First-principles data

r²SCAN+rVV10 gives MnGa(001)/KTaO₃(110), coincidence cell 2 (remark: this method failed a lab check: work of separation) a work of separation W_sep of 1.49 J m⁻².

HSE06 with spin–orbit coupling predicts that the SiGe (43.75% Ge)/SiGe (31.25% Ge) heterojunction, coherently strained to (001)-oriented Si₀.₇₅Ge₀.₂₅ has a barrier height for electrons going from Si₀.₅₆₂₅Ge₀.₄₃₇₅ to Si₀.₆₈₇₅Ge₀.₃₁₂₅ of -0.0531 eV, a barrier height for holes going from Si₀.₅₆₂₅Ge₀.₄₃₇₅ to Si₀.₆₈₇₅Ge₀.₃₁₂₅ of 0.127 eV, a calculated bandgap of Si₀.₅₆₂₅Ge₀.₄₃₇₅ of 0.936 eV and a calculated bandgap of Si₀.₆₈₇₅Ge₀.₃₁₂₅ of 1.01 eV.

DFT-r2SCAN predicts that NbV₂W₇(1 0 2) (space group No. 10) has a work function Φ of 4.5 eV.

r²SCAN+rVV10 with HSE06 band edges predicts that the MgCl₂(0001)/cubic HfO₂(111) heterointerface has a barrier height for holes going from MgCl₂ to HfO₂ of -1.49 eV and a barrier height for electrons going from HfO₂ to MgCl₂ of 0.0816 eV.

r²SCAN+rVV10 with HSE06 band edges predicts that HfIr₃(110)/rhombohedral LaAlO₃(10-14) (remark: this method failed a lab check: a barrier's change between two metals on one substrate) has an n-type SBH of 1.51 eV and a p-type SBH of 3.73 eV.

r²SCAN+rVV10 with HSE06 band edges gives Fm-3m AgBr(100) on Pm-3m SrTiO3(100) a barrier height for holes going from AgBr to SrTiO₃ of 0.967 eV and a barrier height for electrons going from SrTiO₃ to AgBr of -0.424 eV.

r²SCAN+rVV10 predicts that Co₂FeAl(100)/MgO(100) (remark: this method failed a lab check: work of separation) has a work of separation W_sep of 2.13 J m⁻².

r²SCAN+rVV10 with HSE06 band edges gives the BaS(100)/PbSe(100) heterointerface, coincidence cell 2 a barrier height for holes going from BaS to PbSe of -1.01 eV and a barrier height for electrons going from PbSe to BaS of 1.74 eV.

r²SCAN+rVV10 gives TaN(10-11) [P-62m]/Ga₂AsP(112) [zincblende (110)] (remark: this method failed a lab check: work of separation) a work of separation W_sep of 1.82 J m⁻².

r²SCAN+rVV10 gives Ti₂AlC(0001)/AlN(0001)A a shortest interatomic distance across the interface of 1.96 angstrom and an interface dipole Δ of -0.681 eV.

r²SCAN+rVV10 with HSE06 band edges predicts that the hexagonal MoS₂(0001)/AlNbO₄(001) heterointerface has a barrier height for holes going from MoS₂ to AlNbO₄ of 2.56 eV and a barrier height for electrons going from AlNbO₄ to MoS₂ of -1.11 eV.

r²SCAN+rVV10 predicts that NaCl(100)/SrS₂(001) has a work of separation W_sep of 0.270 J m⁻², a shortest interatomic distance across the interface of 2.89 angstrom and an interface dipole Δ of -0.265 eV.

r²SCAN+rVV10 with HSE06 band edges predicts that CrO₂(100)/tetragonal GeO₂(100) (remark: this method failed a lab check: a barrier's change between two metals on one substrate) has an n-type SBH of 2.28 eV and a p-type SBH of 1.47 eV.

r²SCAN with HSE06 band edges gives Pd on BeTe(001) (remark: this method failed a lab check: a barrier's change between two contacts on one III–V crystal; this method failed a lab check: a barrier's change between two nitrides or other such compounds on Si or Ge) an n-type SBH of 1.95 eV and a p-type SBH of 0.459 eV.

r²SCAN+rVV10 with HSE06 band edges gives the tetragonal GeO₂(110)/monoclinic Ga₂O₃(100) heterointerface a barrier height for holes going from GeO₂ to Ga₂O₃ of -2.18 eV and a barrier height for electrons going from Ga₂O₃ to GeO₂ of -2.60 eV.

r²SCAN+rVV10 gives Mo₂C(111)/monoclinic HfO₂(111) (remark: this method failed a lab check: work of separation) a work of separation W_sep of 2.32 J m⁻².